Calculated properties

Compound  Symmetry  System  Theory  Remark  Result
Ta2W2Mo  R-3m  V substituting for W, 1 in 14  HSE06 hybrid DFT  -  substitution energy 0.25 eV
RuPt5Pd4  P4/mmm  (110) surface, 7.7 Å film  r2SCAN meta-GGA  -  mean nearest-neighbour (NN) spacing 2.678 angstrom; film thickness (nucleus to nucleus) 5.924 angstrom; minimum interatomic distance 2.575 angstrom
BaLaZn₂Si₂(11-20)  P-3m1  6.4 Å slab  r2SCAN meta-GGA  -  E_vac − EF 3.36 eV
Sc2TiVO6  R3  neutral Sc vacancy (site 2 of 2), 40-atom cell  revM06  not the ground state; doubtful  calculated largest Eg near the Fermi energy 3.094 eV